DFT results

orthorhombic CdCsLaSe3 (Cmcm, no. 63) / r2SCAN+rVV10 / bulk modulus K 24 GPa
F-43m CdSe(110)/Fm-3m Mg2Ge(110) interface / r2SCAN+rVV10 with HSE06 band edges / VBO (CdSe relative to Mg2Ge) -1.62 eV / CBO (CdSe relative to Mg2Ge) -0.653 eV
P6_3/mmc MoS2(0001)/R-3c LaAlO3(0001) interface / r2SCAN+rVV10 with HSE06 band edges / VBO (MoS2 relative to LaAlO3) 1.55 eV / CBO (MoS2 relative to LaAlO3) -2.25 eV
R-3 NaBiO3(0001) on P-3m1 MgI2(0001) / r2SCAN+rVV10 / ideal work of separation (W_sep) 0.203 J/m² / shortest interatomic distance across the interface 3.05 Å / interfacial dipole shift -0.301 eV
InAlAs (In content 56.25%)–In0.8125Ga0.1875As0.4375Sb0.5625 heterointerface, coherently strained to (001)-oriented InAs / HSE06 + SOC / CBO (In0.8125Ga0.1875As0.4375Sb0.5625 relative to In0.5625Al0.4375As) -0.198 eV / VBO (In0.5625Al0.4375As relative to In0.8125Ga0.1875As0.4375Sb0.5625) -0.628 eV / calculated bandgap of In0.5625Al0.4375As 0.936 eV / calculated bandgap of In0.8125Ga0.1875As0.4375Sb0.5625 0.109 eV
tetragonal Cu3GeTe4(101) slab (I-42m, no. 121) / r2SCAN+rVV10 / workfunction 5.06 eV
P6_3/mmc AuSn(0001)/R-3m KLaO2(0001) interface / r2SCAN+rVV10 (remark: this method failed a lab check: work of separation) / ideal work of separation (W_sep) 0.799 J/m²
Fm-3m TiC(100)/R-3m Ca2PI(10-14) interface / r2SCAN+rVV10 / shortest interatomic distance across the interface 1.88 Å / interfacial dipole shift 2.51 eV
Im-3m Li(100)/I4/mcm W2B(001) interface / r2SCAN+rVV10 / ideal work of separation (W_sep) 2.30 J/m² / shortest interatomic distance across the interface 2.40 Å / contact potential difference Φ(Li) − Φ(W2B) -2.09 eV
Pd3Hf on Al2O3 / r2SCAN with HSE06 band edges (remark: a learned potential made the glass; doubtful) / EF − Ev at the interface 3.98 eV
P6_3/mmc V2AlC(0001)/Pa-3 PdAs2(111) interface / r2SCAN+rVV10 / ideal work of separation (W_sep) 3.80 J/m² / shortest interatomic distance across the interface 2.42 Å / contact potential difference Φ(V2AlC) − Φ(PdAs2) 0.0817 eV
Pm-3m TbMg(100)/Pnma CsPbBr3(010) interface / r2SCAN+rVV10 / shortest interatomic distance across the interface 2.76 Å / interfacial dipole shift -2.16 eV
Pnna GeAsSe(001)/I4_1/a ZrGeO4(001) interface / r2SCAN+rVV10 with HSE06 band edges / VBO (GeAsSe relative to ZrGeO4) 2.38 eV / CBO (GeAsSe relative to ZrGeO4) -1.16 eV
I4/mmm CsAuCl3(001)/Fm-3m Ar(100) interface / r2SCAN+rVV10 / ideal work of separation (W_sep) 0.0255 J/m² / shortest interatomic distance across the interface 4.46 Å / interfacial dipole shift -0.0733 eV
P-3m1 CaMg2As2(0001)/R-3m Bi2Te2Se(0001) interface / r2SCAN+rVV10 / ideal work of separation (W_sep) 0.458 J/m² / shortest interatomic distance across the interface 2.97 Å / interfacial dipole shift -0.376 eV
P4/nmm PrSF(001)/Fd-3m CoAl2O4(100) interface / r2SCAN+rVV10 with HSE06 band edges (remark: 4f levels left out) / VBO (PrSF relative to CoAl2O4) -0.0953 eV / CBO (PrSF relative to CoAl2O4) -3.11 eV